- ordered Zn2SbI0.5Br0.5 in I-4, #82: GGA-PBEsol (remark: doubtful) mean electronic dielectric constant ε∞ 8.992, zero-frequency electronic refractive index (directional average) 2.999
- NaLiZnPbSe4 in Pc, #7: GGA-PBEsol (remark: doubtful) mean electronic dielectric constant ε∞ 7.454, zero-frequency electronic refractive index (directional average) 2.730
- CsRbNaIrCl6 in F-43m, #216: r²SCAN mean electronic dielectric constant ε∞ 3.031, zero-frequency electronic refractive index (directional average) 1.741, birefringence (ne − no) 0.000
- LiZrPdGa in F-43m, #216: SOGGA (remark: doubtful) mean electronic dielectric constant ε∞ 20.20, zero-frequency electronic refractive index (directional average) 4.495
- beta-dialuminium titanium pentaoxide in Cmcm, #63, (100) plane strained biaxially by +1.5%, remaining dimensions unchanged: r2SCAN+D3(BJ)-ATM mean electronic dielectric constant ε∞ 3.866, zero-frequency electronic refractive index (directional average) 1.966 [observed: unstrained Al2TiO5 (Cmcm): refractive index = 2.025 (at 589 nm, least principal value)]
- AgInSiSe4 in I-4, #82: GGA-PBEsol (remark: doubtful) mean electronic dielectric constant ε∞ 8.695, κl,avg (300 K) 2.370 W/m·K, 300 K lattice thermal conductivity (LTC) transverse to the c axis 2.425 W/m·K, κL,c(300 K) 2.259 W/m·K, average κL at 300 K (isotopically pure) 2.395 W/m·K, zero-frequency electronic refractive index (directional average) 2.949
- ordered Al0.25In0.75O in Amm2, #38: GGA-PBEsol (remark: doubtful) mean electronic dielectric constant ε∞ 5.364, zero-frequency electronic refractive index (directional average) 2.316
- Cs2NaAlH6 in Fm-3m, #225: r²SCAN mean electronic dielectric constant ε∞ 3.419, zero-frequency electronic refractive index (directional average) 1.849, birefringence (ne − no) 0.000
- ordered Sr0.5Ca0.5Cl2 in Cmmm, #65: GGA-PBEsol mean electronic dielectric constant ε∞ 2.743, zero-frequency electronic refractive index (directional average) 1.656
- ThOsH6 in R-3m, #166, at a pressure of 2 GPa: AK13 mean electronic dielectric constant ε∞ 7.735, zero-frequency electronic refractive index (directional average) 2.781, birefringence (ne − no) 0.099
- CaTlO6I in P312, #149, fixed BaTlO6I cell: r²SCAN mean electronic dielectric constant ε∞ 3.519, zero-frequency electronic refractive index (directional average) 1.876
- AgTlSnClF5 in P1, #1: r²SCAN mean electronic dielectric constant ε∞ 2.607, zero-frequency electronic refractive index (directional average) 1.615
- zinc orthosilicate in I-42d, #122, at a pressure of 9 GPa: PBEsol+D3(BJ) mean electronic dielectric constant ε∞ 3.435, zero-frequency electronic refractive index (directional average) 1.853, birefringence (ne − no) -0.021 [observed: Zn2SiO4 (phase not stated) at ambient pressure: size of the birefringence = 0.009 (at 589 nm, biaxial form); Zn2SiO4 (willemite, R-3) at ambient pressure: refractive index = 1.691 (at 589 nm)]
- Sr2AlBiO6 in I4/m, #87: HLE16 (remark: doubtful) mean electronic dielectric constant ε∞ 4.761, zero-frequency electronic refractive index (directional average) 2.182
- Sc2InGa3N6 in Pm, #6: GGA-PBEsol (remark: doubtful) mean electronic dielectric constant ε∞ 9.765, zero-frequency electronic refractive index (directional average) 3.125
- Ga2SeTe2 in Cc, -1.5% biaxial strain in the (010) plane, other dimensions held: GGA-PBEsol (remark: doubtful) mean electronic dielectric constant ε∞ 10.30, zero-frequency electronic refractive index (directional average) 3.210
- Sr3PbSe4 in P4/mmm, #123, biaxially strained by +0.5% in the (001) plane: GGA-PBEsol (remark: doubtful) mean electronic dielectric constant ε∞ 8.041, zero-frequency electronic refractive index (directional average) 2.836
- SrCa2Mg6Sb6 in P-31m, #162: GGA-PBEsol mean electronic dielectric constant ε∞ 10.58, κl,avg (300 K) 4.407 W/m·K, 300 K lattice thermal conductivity (LTC) transverse to the c axis 4.463 W/m·K, κL,c(300 K) 4.296 W/m·K, average κL at 300 K (isotopically pure) 4.452 W/m·K, zero-frequency electronic refractive index (directional average) 3.253
- Lu2NSeF in C2/m, #12: r²SCAN mean electronic dielectric constant ε∞ 5.769, zero-frequency electronic refractive index (directional average) 2.402
- KCdSbBr5Cl in P1, #1: GGA-PBEsol mean electronic dielectric constant ε∞ 3.800, zero-frequency electronic refractive index (directional average) 1.949
- ordered Cs0.5Rb0.5Br in P-6m2, #187: r²SCAN mean electronic dielectric constant ε∞ 2.446, zero-frequency electronic refractive index (directional average) 1.564, birefringence (ne − no) 0.031
- ordered In0.5Ga0.5B2N3 in Cm, #8: r²SCAN (remark: doubtful) mean electronic dielectric constant ε∞ 5.272, zero-frequency electronic refractive index (directional average) 2.296
- Na2CdSnS4 in I-4, #82, +3.38% [110]/[001] shear strain: r2SCAN+D3(BJ) mean electronic dielectric constant ε∞ 4.156, zero-frequency electronic refractive index (directional average) 2.039
- CsRb2Au3As2 in R-3m, #166: GGA-PBEsol (remark: doubtful) mean electronic dielectric constant ε∞ 8.480, zero-frequency electronic refractive index (directional average) 2.912
- Na2LaBiS4 in P2/m: GGA-PBEsol mean electronic dielectric constant ε∞ 6.680, zero-frequency electronic refractive index (directional average) 2.584
- Rb2PdCdHgCl8 in Cm, #8: GGA-PBEsol mean electronic dielectric constant ε∞ 3.550, zero-frequency electronic refractive index (directional average) 1.884
- LiTiIrSn in F-43m, #216: GGA-PBEsol (remark: doubtful) mean electronic dielectric constant ε∞ 19.62, zero-frequency electronic refractive index (directional average) 4.429
- CaCdOTe in P6_3mc, #186: AM05 (remark: doubtful) mean electronic dielectric constant ε∞ 7.230, zero-frequency electronic refractive index (directional average) 2.689
- K2HgSiSSe3 in Cm, #8: GGA-PBEsol (remark: doubtful) mean electronic dielectric constant ε∞ 5.899, zero-frequency electronic refractive index (directional average) 2.429
- spinel CdIn2O4 in Fd-3m, +2% biaxial strain in the (110) plane, other dimensions held: GGA-PBEsol (remark: doubtful) mean electronic dielectric constant ε∞ 5.283, zero-frequency electronic refractive index (directional average) 2.299
- CaClBr in P2_1/m, #11: GGA-PBEsol mean electronic dielectric constant ε∞ 3.326, zero-frequency electronic refractive index (directional average) 1.824
- Sc2ZnGeO6 in R3, #146, +3.6% [11-20]/[1-100] shear strain: r2SCAN+D3(BJ)-ATM mean electronic dielectric constant ε∞ 4.283, zero-frequency electronic refractive index (directional average) 2.070